Calculated properties

With DFT (r2SCAN), we obtain for YZr2Ga9 (P4/mmm) a mean imaginary part of the interband dielectric function from 800 to 2500 nm of 40.

Calculations on Sc4Pd3Ge (R-3m) with DFT (r2SCAN) yield a ρ × λ (worst axis) of 13.7 ×10⁻¹⁶ Ω m².

With r2SCAN shifted to the HSE06 gap, we obtain for Tl2NpO4 (I4/mmm) a real part of the refractive index at 589 nm with the electric field perpendicular to c of 2.33 and a n (E ∥ c, λ = 589 nm) of 2.37.

Calculations on triclinic RuZnLaBaO6 (#1) with DFT (r2SCAN) yield a paramagnetic Curie temperature θp of -125 K.

With hybrid DFT (HSE06), we obtain for monoclinic NbHfLaN3 (#11) a calculated band-gap energy of 0.00 eV.

Calculations on hexagonal AgDyGe (#189) with DFT (r2SCAN) yield a reflectivity (450 nm) of 47 %, a reflectivity (550 nm) of 46 %, a reflectivity (633 nm) of 47 % and a reflectivity (650 nm) of 48 %.

With r2SCAN+rVV10, we obtain for monoclinic BiXeF7 (#14) a heat of formation of -1.56 eV atom⁻¹.

With DFT (r2SCAN), we obtain for monoclinic SnP4O12 (#15) a closest P–O contact distance of 1.47 Å and a closest Sn–O contact distance of 2.10 Å.

With DFT (r2SCAN), we obtain for Sr2PdZn3Ge4 (P-4m2) an imaginary part of the interband dielectric function at 0.5 eV of 72, an imaginary part of the interband dielectric function at 0.75 eV of 45, an imaginary part of the interband dielectric function at 1 eV of 41, an imaginary part of the interband dielectric function at 1.25 eV of 18, an imaginary part of the interband dielectric function at 1.5 eV of 9.8 and an imaginary part of the interband dielectric function at 2 eV of 8.4.

Calculations on monoclinic InGeO3 (#15) with r2SCAN shifted to the HSE06 gap yield a principal refractive index at 589 nm (9° from a) of 2.14, a refractive index along the b axis at 589 nm of 2.14 and a 589 nm index of refraction with vibration direction nearly normal to (001) of 2.18.

With DFT (r2SCAN), we obtain for Sb-121 Moessbauer spectrometry of hexagonal Zr2Sc3Sb3 (#193) a Sb isomer shift δ (vs. InSb) of 1.89 mm/s, an eQV_zz(Sb) of -2.89 mm/s, a Sb-site Vzz of 6.59 ×10²¹ V/m² and an asymmetry parameter of the electric field gradient at Sb of 0.66.

With DFT (r2SCAN), we obtain for orthorhombic PtMg5Y (#63) a V/N of 21.9 Å³ per atom.